Simulation summary

According to r²SCAN, Sc6Rh2Ga (space group Immm) has a unscreened plasma energy of free electrons of 1.56 eV, a least unscreened plasma energy over polarisations of 1.32 eV, a lowest plasmon of 12.90 eV, a plasmonic quality −ε1/ε2 at 633 nm of 0.12, a sunlight absorbed by an opaque piece of 43 % and a daylight through a 10 nm film of 26 %.
At the r²SCAN level, CuInSn₂ (space group R3m, No. 160) shows a unscreened plasma energy of free electrons of 6.81 eV, a least unscreened plasma energy over polarisations of 6.25 eV, a lowest plasmon of 12.65 eV, a plasmonic quality −ε1/ε2 at 633 nm of 1.1, a sunlight absorbed by an opaque piece of 22 % and a daylight through a 10 nm film of 18 %.
According to r²SCAN, Co₂CrGa (space group P4/mmm, No. 123) has a unscreened plasma energy of free electrons of 3.67 eV, a least unscreened plasma energy over polarisations of 3.61 eV, a lowest plasmon of 16.22 eV, a sunlight absorbed by an opaque piece of 45 %, a daylight through a 10 nm film of 15 % and a width of hyperbolic range of 0.00 eV.
At the r²SCAN level, Heusler Ni₂MnSb (space group Fm3̄m, No. 225) shows a unscreened plasma energy of free electrons of 5.25 eV, a lowest plasmon of 19.08 eV, a sunlight absorbed by an opaque piece of 48 %, a daylight through a 10 nm film of 30 % and a mean interband ε2 from 800 to 2500 nm of 13.
According to r²SCAN, Sc₂Ni₃Zn₂ (space group R3̄m, No. 166) has a unscreened plasma energy of free electrons of 4.15 eV, a least unscreened plasma energy over polarisations of 3.74 eV, a lowest plasmon of 12.24 eV, a sunlight absorbed by an opaque piece of 43 %, a daylight through a 10 nm film of 27 % and a width of hyperbolic range of 0.00 eV.
According to r²SCAN, Hf₄C₂SeS (space group P6̄m2, No. 187) has a unscreened plasma energy of free electrons of 3.22 eV, a least unscreened plasma energy over polarisations of 2.41 eV, a lowest plasmon of 21.35 eV, a plasmonic quality −ε1/ε2 at 633 nm of 0.24, a sunlight absorbed by an opaque piece of 47 % and a daylight through a 10 nm film of 39 %.
According to r²SCAN, ScAuGa5 (space group P4/mmm) has a unscreened plasma energy of free electrons of 6.01 eV, a least unscreened plasma energy over polarisations of 4.48 eV, a lowest plasmon of 14.15 eV, a plasmonic quality −ε1/ε2 at 633 nm of 0.32, a sunlight absorbed by an opaque piece of 30 % and a daylight through a 10 nm film of 16 %.
At the r²SCAN level, Sc₂HfAs₂ (space group P4/mbm, No. 127) shows a unscreened plasma energy of free electrons of 2.54 eV, a least unscreened plasma energy over polarisations of 2.28 eV, a lowest plasmon of 18.03 eV, a sunlight absorbed by an opaque piece of 53 %, a daylight through a 10 nm film of 28 % and a width of hyperbolic range of 0.00 eV.
According to r²SCAN, MgNiSi₃ (space group Cmmm, No. 65) has a unscreened plasma energy of free electrons of 4.81 eV, a least unscreened plasma energy over polarisations of 2.27 eV, a lowest plasmon of 17.89 eV, a sunlight absorbed by an opaque piece of 43 %, a daylight through a 10 nm film of 23 % and a width of hyperbolic range of 0.00 eV.
According to r2SCAN+rVV10, SrBi₂Sb (space group P4/mmm, No. 123) has a unscreened plasma energy of free electrons of 6.82 eV, a least unscreened plasma energy over polarisations of 6.65 eV, a lowest plasmon of 13.36 eV, a plasmonic quality −ε1/ε2 at 633 nm of 1.3, a sunlight absorbed by an opaque piece of 22 % and a daylight through a 10 nm film of 24 %.
At the r²SCAN level, Sc₄Ir₃Pt (space group P4/mmm, No. 123) shows a unscreened plasma energy of free electrons of 5.14 eV, a least unscreened plasma energy over polarisations of 3.61 eV, a lowest plasmon of 12.62 eV, a plasmonic quality −ε1/ε2 at 633 nm of 0.75, a sunlight absorbed by an opaque piece of 37 % and a daylight through a 10 nm film of 43 %.
According to r²SCAN, Y₅GeS₄ (space group I4/m, No. 87) has a unscreened plasma energy of free electrons of 4.99 eV, a least unscreened plasma energy over polarisations of 4.81 eV, a lowest plasmon of 1.80 eV, a width of clear window above plasmon of 0.00 eV, a sunlight absorbed by an opaque piece of 46 % and a daylight through a 10 nm film of 62 %.
At the r²SCAN level, Au₈Zn₂Al₃ (space group Cmmm, No. 65) shows a unscreened plasma energy of free electrons of 6.83 eV, a least unscreened plasma energy over polarisations of 6.17 eV, a plasmonic quality −ε1/ε2 at 633 nm of 1.7, a sunlight absorbed by an opaque piece of 18 %, a daylight through a 10 nm film of 27 % and a width of hyperbolic range of 0.00 eV.
According to r²SCAN, Rh2ZnGe (space group Fm-3m) has a unscreened plasma energy of free electrons of 5.16 eV, a lowest plasmon of 19.45 eV, a sunlight absorbed by an opaque piece of 47 %, a daylight through a 10 nm film of 23 % and a mean interband ε2 from 800 to 2500 nm of 19.
At the r²SCAN level, La₂Rh₂In (space group P4/mbm, No. 127) shows a unscreened plasma energy of free electrons of 2.83 eV, a least unscreened plasma energy over polarisations of 2.46 eV, a lowest plasmon of 11.46 eV, a plasmonic quality −ε1/ε2 at 633 nm of 0.14, a sunlight absorbed by an opaque piece of 40 % and a daylight through a 10 nm film of 23 %.
According to r²SCAN, Ti₅SbP₂ (space group I4/mcm, No. 140) has a unscreened plasma energy of free electrons of 2.33 eV, a least unscreened plasma energy over polarisations of 2.00 eV, a lowest plasmon of 19.30 eV, a plasmonic quality −ε1/ε2 at 633 nm of 0.08, a sunlight absorbed by an opaque piece of 45 % and a daylight through a 10 nm film of 29 %.
At the r²SCAN level, Cu₇Ag (space group Cmmm, No. 65) shows a unscreened plasma energy of free electrons of 8.71 eV, a least unscreened plasma energy over polarisations of 8.49 eV, a plasmonic quality −ε1/ε2 at 633 nm of 1.4, a sunlight absorbed by an opaque piece of 19 %, a daylight through a 10 nm film of 41 % and a width of hyperbolic range of 0.00 eV.
At the r²SCAN level, La₂ZnGa₄Al₃ (space group P4̄m2, No. 115) shows a unscreened plasma energy of free electrons of 4.33 eV, a least unscreened plasma energy over polarisations of 3.17 eV, a lowest plasmon of 13.46 eV, a plasmonic quality −ε1/ε2 at 633 nm of 0.09, a sunlight absorbed by an opaque piece of 37 % and a daylight through a 10 nm film of 16 %.
At the r²SCAN level, La₂Ni₄PtSb₃ (space group P4̄m2, No. 115) shows a unscreened plasma energy of free electrons of 3.27 eV, a least unscreened plasma energy over polarisations of 2.34 eV, a lowest plasmon of 13.76 eV, a plasmonic quality −ε1/ε2 at 633 nm of 0.01, a sunlight absorbed by an opaque piece of 48 % and a daylight through a 10 nm film of 33 %.
At the r²SCAN level, W₃Mo₄ (space group I4/mmm, No. 139) shows a unscreened plasma energy of free electrons of 7.53 eV, a lowest plasmon of 10.79 eV, a sunlight absorbed by an opaque piece of 36 %, a daylight through a 10 nm film of 15 %, a width of hyperbolic range of 0.00 eV and a mean interband ε2 from 800 to 2500 nm of 21.
According to r²SCAN, MgAgZn (space group Imma) has a unscreened plasma energy of free electrons of 6.55 eV, a least unscreened plasma energy over polarisations of 5.97 eV, a lowest plasmon of 9.55 eV, a plasmonic quality −ε1/ε2 at 633 nm of 1.1, a sunlight absorbed by an opaque piece of 25 % and a daylight through a 10 nm film of 23 %.
At the r²SCAN level, B2 OsAl shows a unscreened plasma energy of free electrons of 8.60 eV, a lowest plasmon of 2.46 eV, a width of clear window above plasmon of 0.00 eV, a plasmonic quality −ε1/ε2 at 633 nm of 4.2, a sunlight absorbed by an opaque piece of 24 % and a daylight through a 10 nm film of 75 %.
At the r²SCAN level, PtZnIn (space group F4̄3m, No. 216) shows a unscreened plasma energy of free electrons of 7.98 eV, a lowest plasmon of 10.03 eV, a plasmonic quality −ε1/ε2 at 633 nm of 2.6, a sunlight absorbed by an opaque piece of 21 %, a daylight through a 10 nm film of 41 % and a mean interband ε2 from 800 to 2500 nm of 27.
At the r²SCAN level, LaHf2N3 (space group P-3m1) shows a unscreened plasma energy of free electrons of 4.70 eV, a least unscreened plasma energy over polarisations of 4.35 eV, a lowest plasmon of 2.62 eV, a width of clear window above plasmon of 0.00 eV, a plasmonic quality −ε1/ε2 at 633 nm of 1.8 and a sunlight absorbed by an opaque piece of 37 %.
According to r²SCAN, Ca₆AuIn₂ (space group P4₂/mnm, No. 136) has a unscreened plasma energy of free electrons of 1.74 eV, a least unscreened plasma energy over polarisations of 1.30 eV, a lowest plasmon of 10.45 eV, a plasmonic quality −ε1/ε2 at 633 nm of 0.84, a sunlight absorbed by an opaque piece of 34 % and a daylight through a 10 nm film of 39 %.
At the r²SCAN level, Ag₄AuZn₄ (space group I4/mmm, No. 139) shows a unscreened plasma energy of free electrons of 8.46 eV, a least unscreened plasma energy over polarisations of 8.31 eV, a plasmonic quality −ε1/ε2 at 633 nm of 1.3, a sunlight absorbed by an opaque piece of 17 %, a daylight through a 10 nm film of 29 % and a width of hyperbolic range of 0.00 eV.
At the r²SCAN level, CaMg₄Pd₂ (space group P4₂/mnm, No. 136) shows a unscreened plasma energy of free electrons of 5.59 eV, a least unscreened plasma energy over polarisations of 5.32 eV, a lowest plasmon of 10.24 eV, a plasmonic quality −ε1/ε2 at 633 nm of 1.5, a sunlight absorbed by an opaque piece of 24 % and a daylight through a 10 nm film of 39 %.
According to r²SCAN, HfTiCN (space group R3m, No. 160) has a unscreened plasma energy of free electrons of 6.17 eV, a least unscreened plasma energy over polarisations of 6.09 eV, a lowest plasmon of 17.63 eV, a sunlight absorbed by an opaque piece of 46 %, a daylight through a 10 nm film of 61 % and a width of hyperbolic range of 0.00 eV.
At the r²SCAN level, Y₃Rh₄Ge₄ (space group Immm, No. 71) shows a unscreened plasma energy of free electrons of 3.21 eV, a least unscreened plasma energy over polarisations of 2.36 eV, a lowest plasmon of 15.60 eV, a plasmonic quality −ε1/ε2 at 633 nm of 0.30, a sunlight absorbed by an opaque piece of 43 % and a daylight through a 10 nm film of 35 %.
At the r²SCAN level, WIrPt (space group Imm2, No. 44) shows a unscreened plasma energy of free electrons of 6.36 eV, a least unscreened plasma energy over polarisations of 3.89 eV, a sunlight absorbed by an opaque piece of 37 %, a daylight through a 10 nm film of 12 %, a width of hyperbolic range of 0.00 eV and a mean interband ε2 from 800 to 2500 nm of 31.
According to r²SCAN, Ni₉Ga₂Te (space group P4/mmm, No. 123) has a unscreened plasma energy of free electrons of 2.59 eV, a least unscreened plasma energy over polarisations of 1.49 eV, a lowest plasmon of 17.63 eV, a plasmonic quality −ε1/ε2 at 633 nm of 0.48, a sunlight absorbed by an opaque piece of 35 % and a daylight through a 10 nm film of 21 %.
According to r²SCAN, ScNb5 (space group Cmmm) has a unscreened plasma energy of free electrons of 5.09 eV, a least unscreened plasma energy over polarisations of 4.01 eV, a lowest plasmon of 10.21 eV, a plasmonic quality −ε1/ε2 at 633 nm of 0.47, a sunlight absorbed by an opaque piece of 32 % and a daylight through a 10 nm film of 26 %.